compound; symmetry; case; method; remark; result
diamond cubic elemental silicon; Fd-3m; point defect Br_{Si}, in the q = +1 charge state; PBEsol; rough, as its electronic state depends on the k-points; "on-site force constant of Br (softest direction) 1.8 eV/Å²; on-site force constant of Br (intermediate direction) 1.8 eV/Å²; on-site force constant of Br (stiffest direction) 2.3 eV/Å²"
zinc-blende GeSi; -; point defect Br_{Ge}, ordered structure, +1 charge state; HSE06; "rough, as its electronic state depends on the k-points; rough, as an atom is too loosely held to be harmonic"; "on-site force constant of Br (softest direction) 1.3 eV/Å²; on-site force constant of Br (intermediate direction) 1.3 eV/Å²; on-site force constant of Br (stiffest direction) 1.8 eV/Å²"
zinc-blende GaAs; F-43m; Br on As's site, charge +2; HSE06; -; on-site force constant of Br (in any direction) 2.7 eV/Å²